Calculations on Crᵢ migration in HfB₂ (space group P6/mmm) with r²SCAN (remark: not checked against measurements) yield a migration barrier (within the (001) plane) of 1.76 eV, a migration barrier (in all three dimensions) of 1.91 eV, an energy of the true interstitial above the lowest form, where it takes a host atom's site of 0.96 eV and a migration barrier as a true interstitial, never resting on a host atom's site of 0.80 eV.
With HSE06 on r2SCAN geometries, we obtain for Ag migration by the interstitial mechanism in Mo2C (space group Pbcn) (axes a < c < b) (remark: not checked against measurements; a hybrid on so coarse a k-mesh is unreliable in a metal) a migration barrier (along [001]) of 0.73 eV.